- Pd2Ga2O7 (P2/m): HSE06 lattice thermal conductivity along the a axis at 300 K from the Boltzmann transport equation with HSE06 4.83 W/(m·K), lattice thermal conductivity κb at 300 K from HSE06 BTE calculations 17.06 W/(m·K), lattice thermal conductivity along the c axis at 300 K (BTE, HSE06) 6.27 W/(m·K), phonon mean free path at which the normalized cumulative κL reaches 0.5 (BTE with HSE06, T = 300 K) 46.1 nm, directionally averaged lattice thermal conductivity κL of the isotopically pure crystal at 300 K from the HSE06 phonon BTE 9.45 W/(m·K), four-phonon scattering fraction for heat-carrying phonons at 300 K (BTE, HSE06) 9.4 %
- Li2CuSb (P6_3/mmc): HSE06 (remark: without scattering by electrons; metallic, and in good metals electrons carry most of the heat; the lattice part leaves out scattering by electrons, so may be too high) lattice thermal conductivity along the a axis at 300 K from the Boltzmann transport equation with HSE06 4.79 W/(m·K), lattice thermal conductivity κb at 300 K from HSE06 BTE calculations 4.79 W/(m·K), lattice thermal conductivity along the c axis at 300 K (BTE, HSE06) 2.67 W/(m·K), directionally averaged lattice thermal conductivity κL of the isotopically pure crystal at 300 K from the HSE06 phonon BTE 4.12 W/(m·K), maximum directional lattice thermal conductivity κ_lat at T = 300 K (BTE with HSE06 force constants) 4.79 W/(m·K)